Simulation summary

monoclinic C3H5AuClN (P2_1/m), under an applied pressure of 8 GPa; HSE06+D3; calculated lowest direct bandgap 4.008 eV; hole effective mass mh* harmonically averaged over directions 1.545 m0
orthorhombic La2FeRhGe4 (Amm2); vdW-DF2 (remark: doubtful: it includes the strain energy of another functional's geometry); E_form -0.40 eV per atom
AuCu3-type YSn3 (Pm-3m); MACE-MPA-0 (machine-learned potential); bulk modulus B 60 GPa
monoclinic C6H8Cl2N2Pd (P2/c); LAK (remark: doubtful: it includes the strain energy of another functional's geometry); E_form -0.32 eV per atom